Simulation summary

At the MACE-MPA-0+D3(BJ) (machine-learned potential) level, LaPtI (P-3m1) shows a shear modulus (Hill average) of 8.53 GPa, a Young's modulus (Hill average) of 23.03 GPa, an elastic constant C11 of 48.64 GPa, an elastic constant C12 of 29.99 GPa, an elastic constant C13 of 14.30 GPa and an elastic constant C33 of 29.81 GPa.
At the SevenNet-0 (machine-learned potential) level, Mg<sub>2</sub>Ni<sub>3</sub>As (R-3m) shows a shear modulus (Hill average) of 42.77 GPa, a Young's modulus (Hill average) of 114.0 GPa, an elastic constant C11 of 161.2 GPa, an elastic constant C12 of 72.35 GPa, an elastic constant C13 of 86.61 GPa and an elastic constant C33 of 228.2 GPa.